Calculated properties

According to r2SCAN, NaCrS2 (space group P-3m1) (on the lattice of NaRhS2) has a mean NN distance of 2.532 angstrom and a Cr-site bond length averaged over the 6 nearest neighbours of 2.440 angstrom.

At the r2SCAN level, Hf3SiC (space group #63) (-2.4% biaxial strain in the (001) plane, other dimensions held) shows a mean NN distance of 2.330 angstrom, a minimum distance from Hf to its nearest neighbors of 2.243 angstrom and a largest Hf–ligand distance in the first coordination shell of 2.244 angstrom.

At the r2SCAN level, CdZn3GeO6 (space group R3m) (on the lattice of CdZn3SnO6) shows a mean NN distance of 2.006 angstrom and a Ge-site bond length averaged over the 7 nearest neighbours of 2.100 angstrom.

According to PBEsol, NiCoFe (space group #156) (on the lattice of RuCoNi) has a mean NN distance of 2.480 angstrom and a Fe-site bond length averaged over the 12 nearest neighbours of 2.567 angstrom.

According to r2SCAN, AuHf2As4 (space group #115) (on the lattice of Hf2CuAs4) has a mean NN distance of 2.626 angstrom and an Au-site bond length averaged over the 4 nearest neighbours of 2.524 angstrom.

According to HSE06, CsHS (space group P21/m) (on the lattice of CsHSe) has a mean NN distance of 2.034 angstrom and an average distance from the S site to the atoms in its nearest-neighbour shell of 1.344 angstrom.

According to PBEsol, VTiMnSe4 (space group #8) (spins up-down-up-down) has a mean NN distance of 2.492 angstrom.

According to r2SCAN, ZnCu3Ni4 (space group #139) (-2.4% biaxial strain in the (100) plane, other dimensions held) has a mean NN distance of 2.370 angstrom, a minimum distance from Ni to its nearest neighbors of 2.362 angstrom and a largest Ni–ligand distance in the first coordination shell of 2.419 angstrom.